First-principles data

Ga2Al5As7 in Imm2, orthorhombic; HSE06 hybrid DFT; calculated maximum gap around the Fermi energy 2.010 eV; calculated ε(lowest unoccupied) − ε(highest occupied) 2.010 eV
SnPS3 in P21/c, Te substituting for P, 1 in 8; r2SCAN meta-GGA; calculated maximum gap around the Fermi energy 1.203 eV; calculated ε(lowest unoccupied) − ε(highest occupied) 0.577 eV
BaScAsO5 in C2/c, monoclinic; HSE06 hybrid DFT; calculated maximum gap around the Fermi energy 4.854 eV; calculated ε(lowest unoccupied) − ε(highest occupied) 4.854 eV
Zn4P6N12O in I-43m; GW (G0W0 from r2SCAN); calculated maximum gap around the Fermi energy 4.806 eV; calculated ε(lowest unoccupied) − ε(highest occupied) 4.806 eV
FrIBrCl in R3m, rhombohedral, neutral native chlorine interstitial (Cl_i), calculated in a cell of 32 atoms; HSE06 hybrid DFT; calculated maximum gap around the Fermi energy 1.553 eV; calculated ε(lowest unoccupied) − ε(highest occupied) 1.553 eV; total magnetization of the cell 1 μ_B; maximum spin magnetic moment on a single atom 0.427 μ_B
As2Se3 in C2/m, Ga substituting for As (3-fold site), 1 in 12; GW (G0W0 from r2SCAN); calculated maximum gap around the Fermi energy 1.070 eV; calculated ε(lowest unoccupied) − ε(highest occupied) 1.070 eV [measured: undoped As2Se3 (amorphous): optical gap 1.76 eV (300 K, liquid quenched)]
AgAlSiTe4 in I-4, tetragonal, neutral lithium interstitial defect (Li_i), calculated in a cell of 35 atoms; HSE06 hybrid DFT (remark: doubtful: the k-mesh, or the interpolation on it, may be too coarse); calculated maximum gap around the Fermi energy 1.708 eV
LiScTl2F6 in Fm-3m, cubic, neutral vacant scandium site (Va_Sc), calculated in a cell of 40 atoms; HSE06 hybrid DFT; calculated maximum gap around the Fermi energy 2.403 eV; calculated ε(lowest unoccupied) − ε(highest occupied) 1.414 eV; total magnetization of the cell 1 μ_B; maximum spin magnetic moment on a single atom 0.261 μ_B
Ta2RuNiSi2 in R3m, rhombohedral, neutral vacant silicon site (Va_Si) (4-fold site), calculated in a cell of 24 atoms; HSE06 hybrid DFT; calculated maximum gap around the Fermi energy 0.223 eV; calculated ε(lowest unoccupied) − ε(highest occupied) 0.223 eV
Cd3HgZn3S7 in R3m, rhombohedral; DFT-LDA; calculated maximum gap around the Fermi energy 0.439 eV; calculated ε(lowest unoccupied) − ε(highest occupied) 0.439 eV
Na3CoO2 in P42/mnm; DD-RSH-CAM; calculated maximum gap around the Fermi energy 1.505 eV; calculated ε(lowest unoccupied) − ε(highest occupied) 1.505 eV; maximum spin magnetic moment on a single atom 2.270 μ_B
CsKS in P4/nmm, tetragonal; RS-DDH; calculated maximum gap around the Fermi energy 4.288 eV; calculated ε(lowest unoccupied) − ε(highest occupied) 4.288 eV